Formula	System	Method	Remark	Switching barrier [meV per 4-atom cell]
Janus monolayer of SnS-type Ge$_2$SSe with the GeS half above and the GeSe half below	uniform polarization reversal at fixed lattice	GGA-PBEsol	not checked against measurements	60.71
monolayer PbSnSeTe adopting the SnS structure, with Sn and Se located above Pb and Te	uniform polarization reversal at fixed lattice	HSE06 on r2SCAN+rVV10 geometries	not checked against measurements; not at this method's own saddle	71.86